{"formula": "isolated Fe adatom at the B-type step (triangular microfacet) on Pt(111)", "xc": "transition-state theory on r2SCAN+rVV10 with PBEsol's prefactor", "remark": "this method missed its lab check on barriers; the slab's magnetism may be an artefact; the prefactor is assumed, and may be tenfold off", "rate constant k(25 °C) per path for descent of the step by the exchange mechanism [s⁻¹]": 680000, "rate constant k(100 °C) per path for descent of the step by the exchange mechanism [s⁻¹]": 1.5e+07, "rate constant k(250 °C) per path for descent of the step by the exchange mechanism [s⁻¹]": 5.1e+08, "rate constant k(400 °C) per path for descent of the step by the exchange mechanism [s⁻¹]": 3.6e+09}
{"formula": "zinc-blende gallium arsenide", "sg": "F-43m, No. 216", "case": "Si–vacancy complex (Si_Ga–V_Ga), charge -2, Cs symmetry, local vibrational mode: the 3rd highest of 3", "xc": "PBEsol at r2SCAN's lattice", "harmonic wavenumber for a supercell of 64 lattice sites with single-k-point sampling [cm^-1]": 343}
{"formula": "Al2O3 on As-terminated In0.5Ga0.5As(001)", "case": "Al atom (bonded to 5 O at 1.78 to 1.98 Å; bonded to the added O; 1.6 Å into the amorphous Al2O3 from the interface) at an As dangling bond (backed by one Al, one Ga and one In) with added OH (charge 0; 0.6 Å into the In0.5Ga0.5As from the interface) in a stack", "xc": "r2SCAN ΔSCF on HSE06 geometries", "remark": "atoms' shifts narrowly missed their lab check; one small model of the interface; the alloy is an ordered stand-in; the frozen core made Al's shifts 12% off in test molecules", "change in the same atom's Al 2p binding energy on introducing the defect [eV]": 0.39}
{"formula": "organosilica glass (SiCOH) with Si:CH3 = 3:1 (model composition Si30C10O55H30)", "case": "reaction Si-O + CH3OH → Si-OCH3 + H-O of one molecule with one Si-O bond, average of 3 typical bonds", "xc": "r2SCAN on r2SCAN+rVV10 geometries", "remark": "the same calculation in r2SCAN+rVV10 missed its lab check on reaction energies; the glass is a bond-switching model", "overall reaction energy from the free gas molecule and guest-free glass to the product (negative if downhill) [eV]": 0.70}
{"formula": "cubic diamond (carbon)", "case": "Be–Be complex (Be_C–Be_C), charge 0, spin 1, about C3v symmetry, nucleus: C with 4 C at 1.52 to 1.55 Å, 1.52 Å from the atom with the most spin, mean of 6 alike", "xc": "HSE", "A_iso(¹³C) [MHz]": -2.48, "dipolar ¹³C hyperfine coupling constant T (A∥ = a_iso + 2T) [MHz]": 1.68, "local spin population from Voronoi analysis [electrons]": 0.018, "net p-electron spin within the atom's projector augmented-wave sphere [electrons]": 0.010}
{"formula": "reaction Al(EtCp)Cl* → Al(EtCp)* + Cl* on Al/Ir-terminated IrAl(110)", "xc": "harmonic transition-state theory on RPBE//rev-vdW-DF2", "remark": "an adsorbate's ring lies on the surface, and has nearly left its metal", "log₁₀ of the forward rate constant kf (s⁻¹) at 200 °C": -4.0, "log₁₀ of the forward rate constant kf (s⁻¹) at 300 °C": -1.2, "log₁₀ of the forward rate constant kf (s⁻¹) at 400 °C": 0.7}
{"formula": "(10-10) face of beta-Si3N4 bearing 4.5 NH2 and 4.5 NH species per square nanometre", "case": "surface N atom (bonded to 3 H and Si; donating 2 H bonds to N, donating an H bond to O; level with the adsorbate-free surface's top heavy atom) beside reacted acetylacetone (enol) (split into C5H7O2 (with no bond to the surface) and H (on N)), at a coverage of 0.76/nm²", "xc": "r2SCAN ΔSCF on r2SCAN+rVV10 geometries", "remark": "its lab check passed, but had no case like this; other products may be lower", "EB(N 1s) (adsorbate-free surface E_vac = 0, calibrated to one experimental line) [eV]": 404.24, "N 1s relative binding energy (substrate line set to zero) [eV]": 2.89, "initial-state contribution to the N 1s core-level shift relative to the substrate peak [eV]": 1.93, "final-state contribution to the N 1s core-level shift relative to the substrate peak [eV]": 0.96}
{"formula": "hafnium silicate", "sg": "I4_1/amd, No. 141", "case": "W interstitial defect", "xc": "HSE", "remark": "a lower state may be missing; spin-orbit coupling matters here, and is left out; less sure for a partly filled d or f shell; a charge may not be stable; the host's gap may be too narrow; this method missed its lab check", "trap level Et − Ev (5+/4+) [eV]": 2.52, "trap depth Ec − Et (5+/4+) [eV]": 4.72, "trap level Et − Ev (4+/3+) [eV]": 2.75, "trap depth Ec − Et (4+/3+) [eV]": 4.49}
{"formula": "additional molybdenum atom in the amorphous Zr2Al2O7 matrix", "case": "average of the lowest-energy sites of the cells", "xc": "DD-PBE0 on r2SCAN geometries", "remark": "not checked against measurements; a learned potential made the glass", "trap level Et − Ev (5+/4+) [eV]": 2.30}
{"formula": "a-HfO2/a-In2O3 interface with a nearby oxygen vacancy", "case": "3.7 Å into the a-In2O3 layer from interface 1, bonded to 3 In, EF at EV(a-In2O3), reference: O2 molecules", "xc": "r²SCAN", "remark": "one site in one model; a lower structure may be missing; not checked against measurements", "formation energy for a defect charge of +2 [eV]": 0.66}
{"formula": "ion-pair production in the gas phase (e + Fe(CO)4(N2) → N2⁺ + Fe(CO)4⁻ + e)", "xc": "B2GP-PLYP-D3(BJ)//ωB97X-D3(BJ)", "remark": "not checked against measurements; the double hybrid and the other functionals disagree; spin-contaminated", "thermochemical reaction threshold ΔE(0 K) [eV]": 15.43}
{"formula": "rutile tin dioxide", "case": "Al–F complex (Al_Sn–F_O), charge +1, spin 1/2, about Cs symmetry, nucleus: Sn with 6 O at 2.02 to 2.24 Å, 2.24 Å from the atom with the most spin", "xc": "HSE", "local spin population from Voronoi analysis [electrons]": -0.005, "atomic s spin population ρs (PAW sphere) [electrons]": -0.002, "net p-electron spin within the atom's projector augmented-wave sphere [electrons]": -0.005, "d-orbital spin population in the atom's PAW sphere [electrons]": -0.002, "atomic f spin population ρf (PAW sphere) [electrons]": 0.001}
{"formula": "wurtzite aluminum nitride", "case": "Y–N complex (Y_Al–N_i), net charge +1, spin quantum number 1, approx. C1 local symmetry", "xc": "HSE", "total net spin on aluminum atoms [electrons]": 0.12, "total net spin on nitrogen atoms [electrons]": 1.83, "total net spin on yttrium atoms [electrons]": 0.05}
{"formula": "Ga_Al point defect close to the interface of amorphous Al2O3 on amorphous InGaZnO4", "case": "distance to interface 2 = 2.0 Å, in a-Al2O3, O coordination number 4", "xc": "HSE", "remark": "one site in one model; shallow levels aren't counted", "equilibrium charge state over the entire bandgap of amorphous InGaZnO4 [e]": 0.00}
{"formula": "monoclinic gallium oxide", "case": "Hf–vacancy complex (Hf_Ga–V_Ga), charge 0, spin 1, on the Ga site with 4 O at a mean 1.84 Å and the Ga site with 4 O at a mean 1.84 Å, about C2h symmetry, nucleus: Hf with 6 O at 2.06 Å, part of the defect, 3.68 Å from the atom with the most spin", "xc": "r2SCAN on HSE06 geometries", "remark": "the isotropic part lacks core polarization", "Hf-177 isotropic HFCC [MHz]": -0.51, "¹⁷⁷Hf anisotropic hyperfine parameter b (A∥ = a + 2b) [MHz]": 0.07}
{"formula": "RhSi", "sg": "Pnma", "case": "rearranged defect that began as C on Rh's site", "xc": "r²SCAN", "remark": "a host atom left its site as it relaxed", "ΔV_rel, 192-site supercell [Å3]": -1.2, "d_min(defect–Si) [Å]": 1.87, "displacement of the C defect atom from its original site [Å]": 1.00, "net atomic charge of the C defect atom from Bader analysis [e]": -2.66}